First-principles data

[ωB97M-V//ωB97X-D3(BJ)] gas-phase dissociation BBr3(SMe2)⁻ (in loosely held pieces) → BBr2(SMe2) + Br⁻ (remark: not checked against measurements): dissociation energy at 0 K = 1.67 eV
[ωB97M-V//ωB97X-D3(BJ)] reaction LaF3⁺(g) → LaF2⁺(g) + F(g) (remark: not checked against measurements): dissociation energy at 0 K = 0.62 eV
[ωB97M-V//ωB97X-D3(BJ)] gas-phase dissociation RhCp(CO)(CNMe)⁺ → Rh(CO)(CNMe) + Cp⁺, CNMe: methyl isocyanide (remark: not checked against measurements): dissociation energy at 0 K = 5.27 eV
[ωB97M-V//ωB97X-D3(BJ)] gas-phase dissociation LaMe2(OH)⁺ → LaMe2 + OH⁺ (remark: not checked against measurements): dissociation energy at 0 K = 11.23 eV
[ωB97M-V//ωB97X-D3(BJ)] gas-phase dissociation Ta(NtBu)Br⁺ → TaBr⁺ + NtBu (remark: not checked against measurements): dissociation energy at 0 K = 6.40 eV
[ωB97M-V//ωB97X-D3(BJ)] gas-phase reaction CF3⁻ → CF2⁻ + F (remark: not checked against measurements): dissociation energy at 0 K = 5.22 eV
[ωB97M-V//ωB97X-D3(BJ)] gas-phase dissociation InH2(NEt2)⁺ → InH(NEt2) + H⁺ (remark: not checked against measurements): dissociation energy at 0 K = 9.40 eV
[ωB97M-V//ωB97X-D3(BJ)] gas-phase dissociation IrCp(CO)(PF3)⁺ → IrCp(CO)⁺ + PF3 (remark: not checked against measurements): dissociation energy at 0 K = 2.43 eV